{"compound": "Y3Ge5 (001) (Fdd2)/Sc2Si2O7 (110) (C2/m) interface", "method": "r2SCAN+rVV10 with HSE06 band edges", "remark": "this method failed a lab check: a barrier's change between two metals on one substrate", "n-type barrier height [eV]": 1.92, "p-type barrier height [eV]": 4.47}